First-principles data

* Pt3Ga7 [Im-3m, No. 229]: r²SCAN with spin–orbit coupling (remark: The undoped crystal's own electrons and holes change the coefficient by 10 μV/K or more up to 10²¹ per cm³ at 300 K, up to 10²¹ at 600 K and up to 10²¹ at 900 K, and the second set's often at heavier doping and lower temperature too. Those values, of which some even have their sign reversed, hang on the overlap, and on giving electrons and holes the same relaxation time. HSE06 gives these bands no gap) intrinsic charge-carrier density (ni, 300 K) 2.7e+21 cm⁻³, intrinsic charge-carrier density (ni, 600 K) 2.7e+21 cm⁻³, intrinsic charge-carrier density (ni, 900 K) 2.8e+21 cm⁻³
* BiAlS3 [P21/c, No. 14]: r²SCAN with spin–orbit coupling intrinsic charge-carrier density (ni, 900 K) 3.9e+15 cm⁻³
* Mg3Hf2ZrN6 [C2/m, No. 12]: r²SCAN with spin–orbit coupling intrinsic charge-carrier density (ni, 900 K) 1.4e+16 cm⁻³
* C11b MoSi2: HSE06 with spin–orbit coupling intrinsic charge-carrier density (ni, 300 K) 5.4e+20 cm⁻³, intrinsic charge-carrier density (ni, 600 K) 5.5e+20 cm⁻³, intrinsic charge-carrier density (ni, 900 K) 5.6e+20 cm⁻³
* AgIn2AsTe2 [I-4m2, No. 119]: HSE06 with spin–orbit coupling intrinsic charge-carrier density (ni, 300 K) 1.5e+15 cm⁻³, intrinsic charge-carrier density (ni, 600 K) 1.6e+17 cm⁻³, intrinsic charge-carrier density (ni, 900 K) 1.1e+18 cm⁻³
* ZnInAlTe3Se [P1, No. 1]: HSE06 with spin–orbit coupling intrinsic charge-carrier density (ni, 900 K) 6.2e+14 cm⁻³
* RbPt2S3 [R-3m, No. 166]: r²SCAN with spin–orbit coupling (remark: The undoped crystal's own electrons and holes change the coefficient by 10 μV/K or more up to 10¹⁸ per cm³ at 900 K, and the second set's often at heavier doping and lower temperature too. Those values hang on the gap, and on giving electrons and holes the same relaxation time. r2SCAN usually makes a gap too narrow. HSE06 gives these bands a gap of 2.07 eV) intrinsic charge-carrier density (ni, 900 K) 1.3e+17 cm⁻³
* Hf2ZrNiPd3As4 [Pm, No. 6]: r²SCAN with spin–orbit coupling (remark: The undoped crystal's own electrons and holes change the coefficient by 10 μV/K or more up to 10²⁰ per cm³ at 300 K, up to 10²¹ at 600 K and up to 10²¹ at 900 K, and the second set's often at heavier doping and lower temperature too. Those values, of which some even have their sign reversed, hang on the overlap, and on giving electrons and holes the same relaxation time. r2SCAN can close a real gap. HSE06 gives these bands no gap) intrinsic charge-carrier density (ni, 300 K) 2.2e+20 cm⁻³, intrinsic charge-carrier density (ni, 600 K) 3.1e+20 cm⁻³, intrinsic charge-carrier density (ni, 900 K) 4.6e+20 cm⁻³